F in place of O at the 180° domain wall on (100) in tetragonal PbTiO3, with a and b clamped to SrTiO3, charge +1, defect at (0, 0.5, 0.5) of the non-polar parent's cell, one defect per 65 Å² of wall
functional: r2SCAN+rVV10
shortest F bond length at the most stable site at the domain wall: 2.09 Å
net Bader charge of F at its preferred position at the wall: -0.82 e
d$_{min}$(F) in the preferred domain: 2.11 Å
Bader charge on F in the energetically favored domain: -0.82 e

F in place of O at the 180° domain wall on (11-20) in R3c LiNbO3, the Y wall, charge +1, defect at (0.875, 0.25, 0.625) of the non-polar parent's rhombohedral cell, one defect per 82 Å² of wall
functional: r2SCAN+rVV10
shortest F bond length at the most stable site at the domain wall: 1.99 Å
net Bader charge of F at its preferred position at the wall: -0.82 e
d$_{min}$(F) in the preferred domain: 2.04 Å
Bader charge on F in the energetically favored domain: -0.82 e